First-principles data

According to DFT (r2SCAN), Ti substituting for Si at the coincidence interface of tetragonal WSi2(110) with Si-terminated 3C-SiC(111) (one solute atom per 0.71 nm², matched at 4:9 surface cells, rotated by 0.2°, SiC strained by -1.7% and -2.5%) (remark: not checked against measurements; an idealized interface, with no sites tried inside the SiC; includes a transfer of charge that parted faces wouldn't have) has an E_seg at the SiC fracture surface vs. a bulk WSi2 substitutional site (negative = bound) of 0.08 eV.